Simulation summary

Q: What does optB88-vdW//rev-vdW-DF2 give for the Ir(111) surface reaction Cp + O → cyclo[CCHCHCHCH] + OH (all species adsorbed) (remark: not checked against measurements)?
A: The reaction energy (each species adsorbed separately) is 0.92 eV.

Q: What does ωB97M-V//ωB97X-D3(BJ) give for the gas-phase dissociation GeCl3(NMe2)⁻ → GeCl3 + NMe2⁻ (remark: not checked against measurements)?
A: The dissociation energy at 0 K is 3.98 eV.